Computed values

Within SG4, WHf2Si2C5 (R3m) (remark: doubtful: it includes the strain energy of another functional's geometry) is found to have a formation energy of 0.13 eV per atom. Ti4Ta4TeSe3 (I4mm, #107) was studied in r2SCAN+rVV10+SOC, where its formation energy equals -0.77 eV per atom. Ti3Ga (I4/mmm, #139) was studied in PET-OMAD-S (machine-learned potential), where its formation energy equals -0.34 eV per atom. WMo7 (Fm-3m, #225) was studied in BEEF-vdW, where its formation energy equals 0.43 eV per atom. Within SevenNet-0 (machine-learned potential), BaTl2Se2O8 (R-3m) is found to have a formation energy of -1.27 eV per atom. Within r2SCAN+D3(BJ)-ATM, C5H8Cl8Ta2O5 (P21/c) is found to have a formation energy of -1.10 eV per atom. Within r2SCAN+rVV10, C6H4F4I2N2 (P-1, #2) (remark: doubtful: it includes the strain energy of another functional's geometry) is found to have a formation energy of -0.48 eV per atom. Within SevenNet-l3i5 (machine-learned potential), Y3FeGa5 (P-62m, #189) is found to have a formation energy of -0.57 eV per atom.